Computed values

formula	symmetry	system	functional	remark	CQ(⁷⁵As) [MHz]	spin density integrated over the atom's Voronoi cell [electrons]
zinc-blende GaAs	F-43m	O on As's site next to interstitial H, charge +1, spin 1/2, about Cs symmetry, nucleus: As with 4 Ga at 2.43 to 2.45 Å, 2.43 Å from the atom with the most spin, mean of 2 alike	r2SCAN on HSE06 geometries	this charge is never the stable one	11.1	0.051
diamond (carbon)	-	As–C defect pair (As_C–C_i), charge +2, spin 1/2, about Cs symmetry, nucleus: As with 4 C at 1.78 to 1.82 Å, part of the defect, 2.35 Å from the atom with the most spin	r2SCAN on HSE06 geometries	-	40.1	0.012
hexagonal gallium nitride	-	As–Fe defect pair (As_N–Fe_Ga), charge 0, spin 5/2, about C3v symmetry, nucleus: As with 3 Ga at 2.27 Å and 1 Fe at 2.30 Å, part of the defect, 2.3 Å from the atom with the most spin	PBEsol on HSE06 geometries	-	-1.32	0.203
alpha-quartz SiO2	P3221	As on Si's site next to S on O's site, charge 0, spin 1/2, about C1 symmetry, nucleus: As with 3 O at 1.75 to 1.79 Å and 1 S at 2.34 Å, part of the defect, 2.34 Å from the atom with the most spin	DD-PBE0 on HSE06 geometries	-	-122	0.276